Computed values

At the MACE-MPA-0 (machine-learned potential) level, Ga2CuAgO4 (space group P-6m2, no. 187) shows a shear modulus (Hill average) of 52.51 GPa, a Young's modulus (Hill average) of 139.3 GPa, an elastic constant C11 of 203.9 GPa, an elastic constant C12 of 75.03 GPa, an elastic constant C13 of 74.78 GPa and an elastic constant C33 of 394.7 GPa.
At the DFT-HSE06 level, SnIr3V2 (space group P4/mmm, no. 123) (remark: doubtful: the cell is unstable against strain in DFT) shows a shear modulus (Hill average) of 38.39 GPa, a Young's modulus (Hill average) of 109.8 GPa, an elastic constant C11 of 438.4 GPa, an elastic constant C12 of 182.3 GPa, an elastic constant C13 of 180.8 GPa and an elastic constant C33 of 404.8 GPa.
At the SevenNet-l3i5 (machine-learned potential) level, Zn4CdSe2Te3 (space group R3m, no. 160) shows a shear modulus (Hill average) of 18.14 GPa, a Young's modulus (Hill average) of 48.12 GPa, an elastic constant C11 of 77.09 GPa, an elastic constant C12 of 35.26 GPa, an elastic constant C13 of 27.98 GPa and an elastic constant C33 of 78.69 GPa.
According to MACE-MPA-0 (machine-learned potential), GaAl4Sb3As2 (space group R3m) has a shear modulus (Hill average) of 25.51 GPa, a Young's modulus (Hill average) of 66.40 GPa, an elastic constant C11 of 94.03 GPa, an elastic constant C12 of 37.47 GPa, an elastic constant C13 of 33.50 GPa and an elastic constant C33 of 105.1 GPa.
According to SevenNet-0 (machine-learned potential), ZnIn3Ca (space group I4mm, no. 107) has a shear modulus (Hill average) of 5.40 GPa, a Young's modulus (Hill average) of 15.46 GPa, an elastic constant C11 of 42.23 GPa, an elastic constant C12 of 37.70 GPa, an elastic constant C13 of 31.60 GPa and an elastic constant C33 of 54.89 GPa.
At the DFT-PBEsol level, Al5PSb4 (space group R3m) shows a shear modulus (Hill average) of 30.48 GPa, a Young's modulus (Hill average) of 77.76 GPa, an elastic constant C11 of 102.5 GPa, an elastic constant C12 of 36.58 GPa and an elastic constant C13 of 32.09 GPa.
At the MACE-MPA-0 (machine-learned potential) level, TiCoPtGa (space group I-4m2) shows a shear modulus (Hill average) of 65.88 GPa, a Young's modulus (Hill average) of 176.6 GPa, an elastic constant C11 of 247.2 GPa, an elastic constant C12 of 154.3 GPa, an elastic constant C13 of 157.7 GPa and an elastic constant C33 of 223.3 GPa.
At the DFT-PBEsol level, Hg2Cd3Se2Te3 (space group R3m, no. 160) shows a shear modulus (Hill average) of 13.96 GPa, a Young's modulus (Hill average) of 37.93 GPa, an elastic constant C11 of 67.41 GPa, an elastic constant C12 of 35.46 GPa, an elastic constant C13 of 31.00 GPa and an elastic constant C33 of 72.00 GPa.
At the SevenNet-l3i5 (machine-learned potential) level, Be2GeSiAs4 (space group I-4, no. 82) shows a shear modulus (Hill average) of 34.55 GPa, a Young's modulus (Hill average) of 90.42 GPa, an elastic constant C11 of 111.9 GPa, an elastic constant C12 of 62.16 GPa, an elastic constant C13 of 61.58 GPa and an elastic constant C33 of 113.5 GPa.
At the PET-OMAD-S (machine-learned potential) level, K2HfWO6 (space group Fm-3m) shows a shear modulus (Hill average) of 111.0 GPa, a Young's modulus (Hill average) of 276.1 GPa, a Poisson's ratio (Hill average) of 0.243, a longitudinal speed of sound in a polycrystal of 6.865 km/s, a transverse speed of sound in a polycrystal of 4.000 km/s and an elastic Debye temperature of 564.2 K.
At the BLYP level, AuBa2O2Br (space group R-3m, no. 166) shows a shear modulus (Hill average) of 13.42 GPa, a Young's modulus (Hill average) of 35.83 GPa, an elastic constant C11 of 59.76 GPa, an elastic constant C12 of 30.19 GPa and an elastic constant C13 of 22.18 GPa.
According to PET-OMAD-S (machine-learned potential), delafossite AlAgO2 (space group R-3m, no. 166) has a shear modulus (Hill average) of 63.15 GPa, a Young's modulus (Hill average) of 168.0 GPa and a Poisson's ratio (Hill average) of 0.330.
At the PET-MAD-S 1.6 (machine-learned potential) level, CaZrP (space group P4/nmm) shows a shear modulus (Hill average) of 48.98 GPa, a Young's modulus (Hill average) of 121.4 GPa, an elastic constant C11 of 130.5 GPa, an elastic constant C12 of 67.95 GPa, an elastic constant C13 of 40.81 GPa and an elastic constant C33 of 138.6 GPa.
At the SevenNet-l3i5 (machine-learned potential) level, In3AlZn2Ti6 (space group I4mm, no. 107) shows a shear modulus (Hill average) of 31.27 GPa, a Young's modulus (Hill average) of 85.64 GPa, a highest zone-centre vibration of the computed cell of 248.7 cm⁻¹, an energy of mixing from Ti3ZnAl2 and Ti3ZnIn2 in the P4/mmm structure of 8.632 meV/atom, a Poisson's ratio (Hill average) of 0.369 and a longitudinal speed of sound in a polycrystal of 4.910 km/s.
At the DFT-PBEsol level, Lu2TeS (space group R3m) shows a shear modulus (Hill average) of 54.03 GPa, a Young's modulus (Hill average) of 134.9 GPa, an elastic constant C11 of 144.2 GPa, an elastic constant C12 of 47.75 GPa, an elastic constant C13 of 68.18 GPa and an elastic constant C33 of 153.6 GPa.
At the MACE-MPA-0 (machine-learned potential) level, AlWS4 (space group Cmmm, no. 65) shows a shear modulus (Hill average) of 29.43 GPa, a Young's modulus (Hill average) of 75.65 GPa, a Poisson's ratio (Hill average) of 0.285, a longitudinal speed of sound in a polycrystal of 4.477 km/s, a transverse speed of sound in a polycrystal of 2.454 km/s and an elastic Debye temperature of 304.2 K.
At the EAM (force field) level, PdTa4 (space group I4/mmm, no. 139) shows a shear modulus (Hill average) of 60.10 GPa, a Young's modulus (Hill average) of 163.0 GPa, an elastic constant C11 of 238.4 GPa, an elastic constant C12 of 162.2 GPa, an elastic constant C13 of 164.3 GPa and an elastic constant C33 of 237.1 GPa.
According to MACE-MPA-0 (machine-learned potential), GaGeBi (space group R-3m, no. 166) has a shear modulus (Hill average) of 12.70 GPa, a Young's modulus (Hill average) of 34.53 GPa, an elastic constant C11 of 54.00 GPa, an elastic constant C12 of 30.70 GPa, an elastic constant C13 of 32.04 GPa and an elastic constant C33 of 77.05 GPa.
At the PET-OMat-S (machine-learned potential) level, InAl2Rh3 (space group P4/mmm, no. 123) shows a shear modulus (Hill average) of 75.60 GPa, a Young's modulus (Hill average) of 197.3 GPa, an elastic constant C11 of 299.3 GPa, an elastic constant C12 of 85.49 GPa, an elastic constant C13 of 133.9 GPa and an elastic constant C33 of 217.4 GPa.
At the PET-MAD-S 1.6 (machine-learned potential) level, RaAs2O6 (space group P-31m, no. 162) shows a shear modulus (Hill average) of 54.69 GPa, a Young's modulus (Hill average) of 140.0 GPa, an elastic constant C11 of 225.2 GPa, an elastic constant C12 of 80.46 GPa, an elastic constant C13 of 60.94 GPa and an elastic constant C33 of 136.6 GPa.
At the DFT-PBEsol level, PdPtTi2Si2 (space group Pmn2_1, no. 31) shows a shear modulus (Hill average) of 100.6 GPa, a Young's modulus (Hill average) of 257.4 GPa, a Poisson's ratio (Hill average) of 0.279, a longitudinal speed of sound in a polycrystal of 6.158 km/s, a transverse speed of sound in a polycrystal of 3.409 km/s and an elastic Debye temperature of 463.8 K.
At the DFT-PBEsol level, SrCaMgPAs (space group Cmc21) shows a shear modulus (Hill average) of 30.16 GPa, a Young's modulus (Hill average) of 74.29 GPa, a Poisson's ratio (Hill average) of 0.232, a longitudinal speed of sound in a polycrystal of 5.045 km/s and a transverse speed of sound in a polycrystal of 2.981 km/s.
According to DFT-PBEsol, PbHfO4 (space group Cmmm, no. 65) has a shear modulus (Hill average) of 73.84 GPa, a Young's modulus (Hill average) of 194.4 GPa, a Poisson's ratio (Hill average) of 0.316, a longitudinal speed of sound in a polycrystal of 5.406 km/s and a transverse speed of sound in a polycrystal of 2.802 km/s.
According to SevenNet-l3i5 (machine-learned potential), ordered Sc0.5In0.5N (space group P-4m2, no. 115) has a shear modulus (Hill average) of 43.50 GPa, a Young's modulus (Hill average) of 117.1 GPa, an elastic constant C11 of 205.4 GPa, an elastic constant C12 of 70.80 GPa, an elastic constant C13 of 108.4 GPa and an elastic constant C33 of 156.3 GPa.